Formula; Symmetry; Functional; Q_LSP (−ε′/ε″) at 1064 nm; Reflectance R at λ = 1064 nm [%]; Reflectance difference between polarizations at 1064 nm [points]
Li3Ba4H10; I4/mmm; r²SCAN; 0.00; 20; 10